hydroxylated (101) face of α-cristobalite SiO2 with 4.9 OH nm⁻² present as single silanols, band of the antisymmetric Si-O stretch of O bonded to C and Si (mixed with the O-C stretch of CH3 bonded to O; 2 modes per cell) at the reacting site after the step O-H* + Si(nPr)(OMe)3 → O-Si(OMe)3* + C3H8, computational cell 1.6 nm² in area
functional: r²SCAN+rVV10
remark: not checked against measurements; the product may have lower forms
IR intensity per cell from the dynamic dipole normal to the surface: 28 km/mol